First-principles data

When interstitial O near SiO₂ on Si-strained Si₀.₅Ge₀.₅(001) (2.4 Å from interface 1 in a-SiO₂, bonded to 2 Si for q = 0 and to 2 Si for q = -2) is calculated with DFT-r2SCAN (remark: one site in one model; one charge is only metastable; the defect moves or rebonds away from this site; its depth differs with its charge; the same calculation in HSE06 missed its lab check), the ε(0/-1) − E_VBM, Si₀.₅Ge₀.₅ is -0.49 eV.